crystal	space group	functional	result
Hf5Rh3	P4/mmm	r²SCAN	incompressibility 165 GPa
B3 beryllium selenide	-	r2SCAN+rVV10	m*_DOS,e 0.81 m_0; DOS effective mass md* for holes 1.88 m_0; minimum energy separation to the next conduction band for states near the CBM 1.57 eV; electron effective mass in the lightest direction 0.35 m_0; maximum directional electron effective mass 0.35 m_0; magnitude of the exchange splitting of the conduction band edge 0.00 eV